Calculated properties

α-Al2O3(0001) with mixed termination after chlorination, 5.1 terminal Cl and 5.1 bridging OH per square nanometre, surface Al atom (bonded to 3 O, H and Cl; 1.9 Å below the adsorbate-free surface's top heavy atom) beside the adsorbed product of the step O-H* + SiH2(NEt2)2 → O-SiH2(NEt2)* + HNEt2, 0.73 nm⁻² coverage; r2SCAN+rVV10 (remark: the product may have lower forms); minimum bond distance r_min(Al–O): 1.74 Å; length of the longest aluminum–oxygen bond: 1.91 Å; bond length d(Al-H): 1.76 Å; bond length d(Al-Cl): 2.16 Å